{"formula": "amorphous HfO2 with a surface OH density of 6.7 nm⁻²", "case": "F atom (bonded to Ta; one of 3 alike) of intact adsorbed TaF5, coverage 0.84 per nm²", "xc": "r2SCAN+rVV10", "remark": "one small patch, and a learned potential made the glass", "bond distance R(F–Ta) [Å]": 1.86, "height h above the top non-H atom of the adsorbate-free slab [Å]": 1.4}